1. anatase TiO2 co-doped with 1 B substituting for Ti and 1 interstitial H per 8 formula units, stress-free P1 cell, most stable atomic arrangement found, axes from the ideal anatase lattice (a ≤ b), evaluated for a single domain at 0 K with strain clamped: r²SCAN+rVV10 with PBEsol's Born charges and ε∞ (remark: this method missed its lab check; the cell is polar, so this may be a frozen ferroelectric's response) large-signal εr (E ∥ b, ±1 MV/cm) 50.0, P_ind along b (E = 1 MV/cm, stiffer sense) 4.19 μC/cm2, stored energy density at 1 MV/cm along the b axis for the stiffer field polarity 2.07 J/cm³, field-induced polarization at 1 MV/cm along b in the softer sense 4.48 μC/cm2, dielectric energy density at 1 MV/cm applied in the more easily polarised sense of the b axis 2.26 J/cm³
2. CaTiO3 perovskite, (111) film clamped to the lattice of SrRuO3, space group Pc, pseudocubic axes a ≤ b ≤ c, single domain at 0 K and fixed strain: r²SCAN+rVV10 with PBEsol's Born charges and ε∞ (remark: this method missed its lab check; the field probably drives it into or near another form; the cell is polar, so this may be a frozen ferroelectric's response; r2SCAN+rVV10 overestimates undoped CaTiO3's permittivity) through-thickness large-signal dielectric constant κ for a ±1 MV/cm field swing 219, field-induced polarization perpendicular to the film at 1 MV/cm, for the stiffer field polarity 10.86 μC/cm2, electrostatic energy density stored at 1 MV/cm in the dielectrically stiffer direction along the film normal 5.24 J/cm³
3. SrTiO3 perovskite, (110) film at +2% biaxial strain, space group Cc, pseudocubic axes a ≤ b, single domain at 0 K and fixed strain: DFT-PBEsol (remark: the same calculation in r2SCAN+rVV10 missed its lab check; seems to include a switch that may be irreversible; the cell is polar, so this may be a frozen ferroelectric's response; omits the quantum motion that keeps real SrTiO3 non-polar) through-thickness large-signal dielectric constant κ for a ±1 MV/cm field swing 282, change in out-of-plane polarization from 0 to 1 MV/cm 24.88 μC/cm2, energy density ∫E dP on charging to 1 MV/cm along the surface normal 6.83 J/cm³
4. rutile TiO2 with 1 Ti replaced by Ca and 2 by Ta in a supercell of 16 formula units, lowest-energy arrangement identified, unstressed, P1, a ≤ b in the ideal rutile setting, single-domain constant-strain response at 0 K: DFT (LDA) (remark: the same calculation in r2SCAN+rVV10 missed its lab check; the rutile cell can't hold a distortion that may lower it; functionals disagree on how polar it is; the cell is polar, so this may be a frozen ferroelectric's response; undoped rutile TiO2 comes out much too soft) differential permittivity along c averaged over fields from −1 to +1 MV/cm 248, P(1 MV/cm) − P(0) along c in the stiffer sense 16.87 μC/cm2, dielectric energy density at 1 MV/cm along the stiffer of the ±c directions 7.25 J/cm³, change in c-axis polarization on applying 1 MV/cm along c with the softer polarity 26.80 μC/cm2, volumetric energy density stored on charging to 1 MV/cm along c with the softer bias polarity 12.76 J/cm³
5. Ruddlesden-Popper Sr2TiO4 with 2 Al for Ti and 1 O vacancy in 4 formula units, lowest arrangement found, stress-free, space group Cmmm, the ideal Ruddlesden-Popper cell's axes a ≤ b, single domain at 0 K and fixed strain: DFT (LDA) (remark: the same calculation in r2SCAN+rVV10 missed its lab check) large-signal εr (E ∥ a, ±1 MV/cm) 38.2, induced dipole moment per unit volume along a at 1 MV/cm 3.30 μC/cm2, energy storage density at 1 MV/cm along the a axis 1.64 J/cm³
6. rutile TiO2 with 1 Ti replaced by Al and 1 by Ta in a supercell of 8 formula units, film orientation: (110), biaxial strain: 0%, space group: Cm, configuration: lowest in energy found, axes: ideal rutile with a ≤ b, conditions: single domain, 0 K, fixed strain: DFT-PBEsol (remark: the same calculation in r2SCAN+rVV10 missed its lab check; for one orientation of the dopants; the cell is polar, so this may be a frozen ferroelectric's response; undoped rutile TiO2 comes out much too soft) through-thickness large-signal dielectric constant κ for a ±1 MV/cm field swing 159, field-induced polarization perpendicular to the film at 1 MV/cm, for the stiffer field polarity 13.15 μC/cm2, electrostatic energy density stored at 1 MV/cm in the dielectrically stiffer direction along the film normal 6.57 J/cm³
7. LaAlO3 perovskite, monodomain epitaxial (111) film, misfit strain -2%, C2/m symmetry, a ≤ b ≤ c in pseudocubic notation, at 0 K and constant strain: r²SCAN+rVV10 with PBEsol's Born charges and ε∞ (remark: not checked against measurements; its symmetry isn't settled) through-thickness large-signal dielectric constant κ for a ±1 MV/cm field swing 25.3, change in out-of-plane polarization from 0 to 1 MV/cm 2.15 μC/cm2, energy density ∫E dP on charging to 1 MV/cm along the surface normal 1.07 J/cm³
8. TiO2 with a rutile-type crystal structure, (101) film strained 50% of the way to the lattice of RhO2, space group P21/c, the ideal rutile cell's axes, single domain at 0 K and fixed strain: r²SCAN+rVV10 with PBEsol's Born charges and ε∞ (remark: this method missed its lab check; undoped rutile TiO2 comes out much too soft) through-thickness large-signal dielectric constant κ for a ±1 MV/cm field swing 258, change in out-of-plane polarization from 0 to 1 MV/cm 22.77 μC/cm2, energy density ∫E dP on charging to 1 MV/cm along the surface normal 9.98 J/cm³
9. MgO/BeO superlattice (rock salt, (110) orientation), 7 and 1 cation planes in turn, stress-free, space group Pm, pseudocubic axes a ≤ b, single domain at 0 K and fixed strain: DFT-PBEsol (remark: not checked against measurements; r2SCAN+rVV10 misses the rise in permittivity seen in real (Be,Mg)O films) effective dielectric permittivity across the layers for a field swing of ±1 MV/cm 9.45, induced polarization P_ind (1 MV/cm, E ⊥ layers) 0.75 μC/cm2, stored energy density at an out-of-plane field of 1 MV/cm 0.37 J/cm³
10. SrCeO3 perovskite, single-domain Pnma phase at 0 K, lattice fixed at its stress-free parameters, a ≤ b ≤ c in pseudocubic notation: DFT-PBEsol (remark: not checked against measurements) large-signal εr (E ∥ a, ±1 MV/cm) 33.9, induced dipole moment per unit volume along a at 1 MV/cm 2.91 μC/cm2, energy storage density at 1 MV/cm along the a axis 1.47 J/cm³
11. TiO2 with a rutile-type crystal structure, (101) film at -2% biaxial strain, space group P21/c, the ideal rutile cell's axes, single domain at 0 K and fixed strain: DFT-PBEsol (remark: the same calculation in r2SCAN+rVV10 missed its lab check; undoped rutile TiO2 comes out much too soft) through-thickness large-signal dielectric constant κ for a ±1 MV/cm field swing 314, change in out-of-plane polarization from 0 to 1 MV/cm 27.67 μC/cm2, energy density ∫E dP on charging to 1 MV/cm along the surface normal 10.71 J/cm³
12. MgO/BeO superlattice (rock salt, (110) orientation), 1 and 1 cation planes in turn, stress-free, space group P21, pseudocubic axes a ≤ b, single domain at 0 K and fixed strain: r²SCAN+rVV10 with PBEsol's Born charges and ε∞ (remark: not checked against measurements; the rock-salt cell is probably only metastable; r2SCAN+rVV10 misses the rise in permittivity seen in real (Be,Mg)O films) effective dielectric permittivity across the layers for a field swing of ±1 MV/cm 7.66, polarization induced by 1 MV/cm (normal to the layers, in the stiffer sense) 0.59 μC/cm², energy density stored at 1 MV/cm (normal to the layers, in the stiffer sense) 0.29 J/cm³, polarization induced by 1 MV/cm (normal to the layers, in the softer sense) 0.59 μC/cm², energy density stored at 1 MV/cm (normal to the layers, in the softer sense) 0.30 J/cm³
13. anatase TiO2 with 2 W for Ti and 1 Ti vacancy in 8 formula units, lowest arrangement found, stress-free, space group P2, the ideal anatase cell's axes a ≤ b, single domain at 0 K and fixed strain: r²SCAN+rVV10 with PBEsol's Born charges and ε∞ (remark: this method missed its lab check; the cell is polar, so this may be a frozen ferroelectric's response) large-signal εr (E ∥ b, ±1 MV/cm) 54.9, P_ind along b (E = 1 MV/cm, stiffer sense) 3.91 μC/cm2, stored energy density at 1 MV/cm along the b axis for the stiffer field polarity 1.89 J/cm³, field-induced polarization at 1 MV/cm along b in the softer sense 5.62 μC/cm2, dielectric energy density at 1 MV/cm applied in the more easily polarised sense of the b axis 3.05 J/cm³
14. anatase TiO2 with 1 Zr for Ti in 8 formula units, (101) film at -2% biaxial strain, space group Cm, the ideal anatase cell's axes, single domain at 0 K and fixed strain: DFT (LDA) (remark: the same calculation in r2SCAN+rVV10 missed its lab check) through-thickness large-signal dielectric constant κ for a ±1 MV/cm field swing 62.8, field-induced polarization perpendicular to the film at 1 MV/cm, for the stiffer field polarity 5.03 μC/cm2, electrostatic energy density stored at 1 MV/cm in the dielectrically stiffer direction along the film normal 2.46 J/cm³
15. SrTiO3 perovskite, (001) film clamped to the lattice of SrIrO3, space group Ima2, pseudocubic axes a ≤ b, single domain at 0 K and fixed strain: DFT-PBEsol (remark: the same calculation in r2SCAN+rVV10 missed its lab check; the cell is polar, so this may be a frozen ferroelectric's response; omits the quantum motion that keeps real SrTiO3 non-polar) through-thickness large-signal dielectric constant κ for a ±1 MV/cm field swing 170, change in out-of-plane polarization from 0 to 1 MV/cm 14.95 μC/cm2, energy density ∫E dP on charging to 1 MV/cm along the surface normal 5.95 J/cm³
16. rutile-structured TiO2 with 1 aluminum substituted for titanium and 1 interstitially incorporated hydrogen per 8 formula units, lowest-energy configuration found, (110) film under +2% biaxial strain, space group P1, ideal rutile axes with a ≤ b, single domain, constant strain, 0 K: DFT (LDA) (remark: the same calculation in r2SCAN+rVV10 missed its lab check; the cell is polar, so this may be a frozen ferroelectric's response; undoped rutile TiO2 comes out much too soft) through-thickness large-signal dielectric constant κ for a ±1 MV/cm field swing 78.7, field-induced polarization perpendicular to the film at 1 MV/cm, for the stiffer field polarity 6.40 μC/cm2, electrostatic energy density stored at 1 MV/cm in the dielectrically stiffer direction along the film normal 3.06 J/cm³
17. rutile-phase TiO2 with 1 substitutional Zr on the Ti sublattice per 8-formula-unit supercell, (101) layer strained to match IrO2 in plane, space group P-1, indexed on the ideal rutile cell, single domain, fixed lattice vectors, 0 K: DFT (LDA) (remark: the same calculation in r2SCAN+rVV10 missed its lab check; for one orientation of the dopants; its symmetry isn't settled; undoped rutile TiO2 comes out much too soft) through-thickness large-signal dielectric constant κ for a ±1 MV/cm field swing 231, change in out-of-plane polarization from 0 to 1 MV/cm 20.41 μC/cm2, energy density ∫E dP on charging to 1 MV/cm along the surface normal 7.73 J/cm³
18. rock-salt MgO with 1 Be for Mg in 16 formula units, stress-free, space group R3m, pseudocubic axes a ≤ b ≤ c, single domain at 0 K and fixed strain: DFT-PBEsol (remark: not checked against measurements; r2SCAN+rVV10 misses the rise in permittivity seen in real (Be,Mg)O films) differential permittivity along c averaged over fields from −1 to +1 MV/cm 10.5, change in c-axis polarization from 0 to 1 MV/cm 0.84 μC/cm2, energy storage density at 1 MV/cm along c 0.42 J/cm³
19. Ruddlesden-Popper Sr5Ti4O13, (001) film at +2% biaxial strain, space group Cmc21, the ideal Ruddlesden-Popper cell's axes a ≤ b, single domain at 0 K and fixed strain: r²SCAN+rVV10 with PBEsol's Born charges and ε∞ (remark: this method missed its lab check; the cell is polar, so this may be a frozen ferroelectric's response) through-thickness large-signal dielectric constant κ for a ±1 MV/cm field swing 34.6, change in out-of-plane polarization from 0 to 1 MV/cm 2.97 μC/cm2, energy density ∫E dP on charging to 1 MV/cm along the surface normal 1.48 J/cm³
20. rutile TiO2 with 1 Ti replaced by Lu and 1 by Ta in a supercell of 8 formula units, most stable arrangement identified, unstressed, Cm (No. 8), ideal rutile frame with a ≤ b, mechanically clamped monodomain at 0 K: DFT-PBEsol (remark: the same calculation in r2SCAN+rVV10 missed its lab check; the cell is polar, so this may be a frozen ferroelectric's response; its symmetry isn't settled; undoped rutile TiO2 comes out much too soft) large-signal εr (E ∥ b, ±1 MV/cm) 147, P_ind along b (E = 1 MV/cm, stiffer sense) 12.73 μC/cm2, stored energy density at 1 MV/cm along the b axis for the stiffer field polarity 4.85 J/cm³, field-induced polarization at 1 MV/cm along b in the softer sense 13.07 μC/cm2, dielectric energy density at 1 MV/cm applied in the more easily polarised sense of the b axis 5.41 J/cm³
21. CaZrO3 perovskite, (110)-oriented film under +2% biaxial strain, Pnma phase, pseudocubic axes with a ≤ b, single domain, constant strain, T = 0 K: DFT-PBEsol (remark: not checked against measurements) through-thickness large-signal dielectric constant κ for a ±1 MV/cm field swing 32.5, change in out-of-plane polarization from 0 to 1 MV/cm 2.79 μC/cm2, energy density ∫E dP on charging to 1 MV/cm along the surface normal 1.39 J/cm³
22. perovskite CaTiO3, (001) film clamped to the lattice of LaNiO3, space group P21/m, pseudocubic axes a ≤ b, single domain at 0 K and fixed strain: DFT (LDA) (remark: the same calculation in r2SCAN+rVV10 missed its lab check; r2SCAN+rVV10 overestimates undoped CaTiO3's permittivity) through-thickness large-signal dielectric constant κ for a ±1 MV/cm field swing 154, change in out-of-plane polarization from 0 to 1 MV/cm 13.52 μC/cm2, energy density ∫E dP on charging to 1 MV/cm along the surface normal 5.64 J/cm³
23. rutile TiO2 with 4 Ti replaced by Ga and 4 by Sb in a supercell of 8 formula units, lowest arrangement found, stress-free, space group P-421m, the ideal rutile cell's axes a ≤ b, single domain at 0 K and fixed strain: DFT-PBEsol (remark: the same calculation in r2SCAN+rVV10 missed its lab check; the gap is narrow, which makes responses unsure; undoped rutile TiO2 comes out much too soft) large-signal εr (E ∥ b, ±1 MV/cm) 14.5, P_ind along b at 1 MV/cm 1.19 μC/cm2, charged energy density for a b-axis field of 1 MV/cm 0.60 J/cm³
24. Sc-substituted rutile TiO2 (8-f.u. supercell, 2 Sc_Ti, 1 oxygen vacancy), lowest-energy arrangement identified, coherent (110) epitaxial film on MoO2, Cm, a ≤ b in the ideal rutile setting, single-domain constant-strain response at 0 K: DFT (LDA) (remark: the same calculation in r2SCAN+rVV10 missed its lab check; for one orientation of the dopants; undoped rutile TiO2 comes out much too soft) through-thickness large-signal dielectric constant κ for a ±1 MV/cm field swing 10.6, field-induced polarization perpendicular to the film at 1 MV/cm, for the stiffer field polarity 0.85 μC/cm2, electrostatic energy density stored at 1 MV/cm in the dielectrically stiffer direction along the film normal 0.43 J/cm³
25. SrHfO3 (perovskite, 8 f.u.) with Nb-for-Hf substitution (×2) and Sr vacancy (×1), minimum-energy configuration among those sampled, fully optimized, P1 symmetry, a ≤ b ≤ c in pseudocubic notation, monodomain, clamped-cell response at 0 K: r²SCAN+rVV10 with PBEsol's Born charges and ε∞ (remark: not checked against measurements; the cell is polar, so this may be a frozen ferroelectric's response) large-signal εr (E ∥ b, ±1 MV/cm) 42.6, P_ind along b (E = 1 MV/cm, stiffer sense) 3.67 μC/cm2, stored energy density at 1 MV/cm along the b axis for the stiffer field polarity 1.83 J/cm³, field-induced polarization at 1 MV/cm along b in the softer sense 3.70 μC/cm2, dielectric energy density at 1 MV/cm applied in the more easily polarised sense of the b axis 1.84 J/cm³
26. Sr3Ti2O7 member of the Ruddlesden-Popper homologous series, (001)-oriented film under +0.5% biaxial strain, space group I4/mmm, axes of the ideal Ruddlesden-Popper cell with a ≤ b, single domain, 0 K, constant strain: DFT-PBEsol (remark: the same calculation in r2SCAN+rVV10 missed its lab check) through-thickness large-signal dielectric constant κ for a ±1 MV/cm field swing 28.1, change in out-of-plane polarization from 0 to 1 MV/cm 2.40 μC/cm2, energy density ∫E dP on charging to 1 MV/cm along the surface normal 1.20 J/cm³
27. rutile-phase TiO2 with 1 substitutional Hf on the Ti sublattice per 8-formula-unit supercell, (110) film at +2% biaxial strain, space group Cm, the ideal rutile cell's axes a ≤ b, single domain at 0 K and fixed strain: DFT (LDA) (remark: the same calculation in r2SCAN+rVV10 missed its lab check; functionals disagree on whether it's polar; for one orientation of the dopants; the cell is polar, so this may be a frozen ferroelectric's response; its symmetry isn't settled; undoped rutile TiO2 comes out much too soft) through-thickness large-signal dielectric constant κ for a ±1 MV/cm field swing 85.8, change in out-of-plane polarization from 0 to 1 MV/cm 7.51 μC/cm2, energy density ∫E dP on charging to 1 MV/cm along the surface normal 3.68 J/cm³
28. rutile TiO2, (111) film strained 25% of the way to the lattice of WO2, space group C2/c, the ideal rutile cell's axes a ≤ b, single domain at 0 K and fixed strain: DFT-PBEsol (remark: the same calculation in r2SCAN+rVV10 missed its lab check; undoped rutile TiO2 comes out much too soft) through-thickness large-signal dielectric constant κ for a ±1 MV/cm field swing 275, change in out-of-plane polarization from 0 to 1 MV/cm 24.22 μC/cm2, energy density ∫E dP on charging to 1 MV/cm along the surface normal 11.03 J/cm³
29. anatase-structured TiO2, (001) film clamped to the lattice of CaRuO3, space group I41/amd, the ideal anatase cell's axes a ≤ b, single domain at 0 K and fixed strain: DFT (LDA) (remark: the same calculation in r2SCAN+rVV10 missed its lab check) through-thickness large-signal dielectric constant κ for a ±1 MV/cm field swing 27.1, change in out-of-plane polarization from 0 to 1 MV/cm 2.31 μC/cm2, energy density ∫E dP on charging to 1 MV/cm along the surface normal 1.15 J/cm³
30. perovskite superlattice with SrTiO3 and CaHfO3 layered parallel to the (111) plane, 3 and 1 cation planes in turn, stress-free, space group R3, pseudocubic axes a ≤ b ≤ c, single domain at 0 K and fixed strain: r²SCAN+rVV10 with PBEsol's Born charges and ε∞ (remark: this method missed its lab check; the cell is polar, so this may be a frozen ferroelectric's response; omits the quantum motion that keeps real SrTiO3 non-polar) effective dielectric permittivity across the layers for a field swing of ±1 MV/cm 72.3, polarization induced by 1 MV/cm (normal to the layers, in the stiffer sense) 5.35 μC/cm², energy density stored at 1 MV/cm (normal to the layers, in the stiffer sense) 2.58 J/cm³, polarization induced by 1 MV/cm (normal to the layers, in the softer sense) 7.28 μC/cm², energy density stored at 1 MV/cm (normal to the layers, in the softer sense) 3.87 J/cm³